First-principles data

According to r²SCAN, brittle cleavage along a (0001) sheet of Al solutes occupying Ru lattice sites in Ru [P63/mmc] (Al coverage 3.95 atoms nm⁻² or 1 per 4 primitive 1×1 cells, no net cell charge, cleavage through a 2.13 Å interlayer gap) (remark: not checked against measurements) has a change in the rigid work of separation per Al atom (from the pure crystal's) of -0.93 eV, a peak traction (in rigid separation) of 36.2 GPa and a relative change in the peak traction (from the pure crystal's) of -8.6 %.